DFT results

Crystal & Space group & Case & Method & Remark & Substitution energy E$_{sub}$ [eV] \\
\hline
B11 TiAu & P4/nmm & Sc substituting for Au, 1 in 16 & r2SCAN meta-GGA & - & 1.07 \\
NbMoSe2Te2 & P-6m2 & Ta substituting for Nb, 1 in 4 & MACE-MPA-0 (machine-learned potential) & doubtful: it includes the strain energy of another functional's geometry & 0.16 \\